Simulation summary

formula, space group, functional, V/N [A^3/atom]
Ni3FeSe4, P-43m, r2SCAN, 19